{"compound": "AsPtSb", "space_group": "P213", "method": "DFT-HSE06", "calculated minimum direct band gap [eV]": 0.79, "calculated E_g^SOC [eV]": 0.41}
{"compound": "O48PtSi22Sn", "space_group": "C2/m", "method": "r2SCAN0", "V/N [Å^3/atom]": 8}